Computed values

DFT (PBEsol) predicts that rutile TiO2 with 1 Ti replaced by Sc and 1 interstitial hydrogen in a supercell of 8 formula units (minimum-energy configuration among those examined, symmetry P1, at zero applied stress) (remark: not checked against measurements) has a frequency of the lowest optical mode at Γ in the 25-atom cell without LO-TO splitting of 71 cm^-1 and a highest zone-centre optical phonon frequency in the 25-atom cell without LO-TO splitting of 3230 cm^-1. DFT (PBEsol) gives Ge-alloyed anatase TiO2 with 1 Ge on the Ti sublattice per 8 formula units (fully optimized at 0 GPa, P-42m space group) (remark: not checked against measurements) a frequency of the lowest optical mode at Γ in the 24-atom cell without LO-TO splitting of 68 cm^-1 and a highest zone-centre optical phonon frequency in the 24-atom cell without LO-TO splitting of 815 cm^-1. DFT (PBEsol) gives perovskite SrTiO3 with 4 Sr replaced by Ca in a supercell of 8 formula units (one quasi-random cell, (001) film at -2% biaxial strain, space group P42mc) (remark: not checked against measurements; for one orientation of the dopants) a frequency of the lowest optical mode at Γ in the 40-atom cell without LO-TO splitting of 41 cm^-1 and a highest zone-centre optical phonon frequency in the 40-atom cell without LO-TO splitting of 829 cm^-1. DFT (PBEsol) gives TiO2:La,F (rutile, 1 La_Ti + 1 F_O in 16 f.u.) (lowest-energy arrangement identified, zero stress, space group Cm (No. 8)) (remark: not checked against measurements; the rutile cell is partly reconstructed; the rutile cell can't hold a distortion that may lower it) a frequency of the lowest optical mode at Γ in the 48-atom cell without LO-TO splitting of 40 cm^-1 and a highest zone-centre optical phonon frequency in the 48-atom cell without LO-TO splitting of 811 cm^-1.